| Formula | System | Theory | Remark | Bader charge of Si (ground state) [e] | Bader charge of Si (with the core hole, counting its charge) [e] |
|---|---|---|---|---|---|
| bare TiSi2 (001) substrate (C54 phase) | surface Si atom (bonded to Si and 4 Ti, and to Ti of the adsorbate; level with the adsorbate-free surface's top heavy atom; one of 2 alike) beside intact adsorbed Ti(NMe2)4, surface concentration Γ = 0.64 nm⁻² | r2SCAN on r2SCAN+rVV10 geometries | the thin slab distorts; the surface is metastable, as it has a lower form; partly dissociated, with a bond stretched by over 18% | -0.71 | -1.15 |